According to DFT-r2SCAN, P_C at a 30° C-core Shockley partial on the (0001) basal plane of silicon carbide (P63mc) (4H polytype, Burgers vector 1/3⟨1-100⟩, line along ⟨11-20⟩, glide plane (0001), core structure: glide set, with its core atoms paired along the line, one defect per 12.3 Å of line) (remark: this method missed its lab check in Si) has a defect–dislocation interaction energy, attraction counted as positive, Fermi energy 0.44 eV above the valence band edge of 1.29 eV and a defect–dislocation interaction energy, attraction counted as positive, Fermi energy 1.85 eV above the valence band edge of 1.65 eV.
At the DFT-r2SCAN level, interstitial Cu at the perfect screw dislocation in gallium arsenide (F-43m) (Burgers vector 1/2⟨110⟩, line along ⟨110⟩, core structure: glide set, reconstructed with a double period, one defect per 16.0 Å of line) (remark: this method missed its lab check in Si; the core shifts or is rebuilt, so it depends on the defects' spacing) shows a binding energy to the dislocation in charge state +1 (positive = attractive) of 0.96 eV.